Simulation summary

formula, space group, system, functional, remark, surface energy [J/m2], measured
GaSc(1 1 0) surface, Pm-3m, thickness t = 4.7 Å, PBE, -, 1.2, -
ScB2N3(1 1 0) surface, C2/m, thickness t = 7.6 Å, PBEsol, doubtful: it includes the strain energy of another functional's geometry, 1.6, -
ordered NbAs0.5P0.5(0 1 0) surface, Imm2, thickness t = 6.8 Å, LDA, -, 2.8, -
cubic Ag2O(1 1 1) surface, Pn-3m, thickness t = 11.1 Å, LAK, doubtful: it includes the strain energy of another functional's geometry, 0.6, -
SiO2(1 1 0) surface, C2221, thickness t = 8.8 Å, non-SCC DFTB (tight binding), -, 0.7, SiO2 (phase not stated): mean surface energy = 0.287 J/m²
InGa2P2As(0 1 0) surface, Imm2, thickness t = 6.0 Å, PBE, doubtful: it includes the strain energy of another functional's geometry, 0.7, -
Fe3Ni2, R-3m, "(0001) surface, 8.2 Å film", PBE, -, 2.2, -
Nb2CrCN2(0 1 0) surface, Imm2, thickness t = 4.3 Å, r2SCAN, -, 1.3, -
IrRu(11-20) surface, P-6m2, thickness t = 9.5 Å, PBE, doubtful: it includes the strain energy of another functional's geometry, 3.4, -
Al6P3As2Sb(1 0 0) surface, C2, thickness t = 18.0 Å, SevenNet-0 (machine-learned potential), -, 0.7, -
SnHfO4(0 1 0) surface, Cmmm, thickness t = 13.8 Å, PBE, -, 1.1, -
LuYO3(11-20) surface, P3m1, thickness t = 7.2 Å, PBEsol, -, 1.6, -
wolframite-type ScNbO4, P2/c, "(001) surface, 7.6 Å film", MACE-MPA-0 (machine-learned potential), -, 1.2, -
CrPbO4(0 1 0) surface, Cmmm, thickness t = 10.1 Å, PBEsol, -, 0.6, -
WHf3O8(1 0 0) surface, Cmmm, thickness t = 3.4 Å, PBE, -, 1.7, -
Cu(1 1 1) surface, Fm-3m, thickness t = 8.3 Å, LDA, doubtful: it includes the strain energy of another functional's geometry, 1.8, Cu (Fm-3m): mean surface energy = 1.65 J/m² (solid-vapour)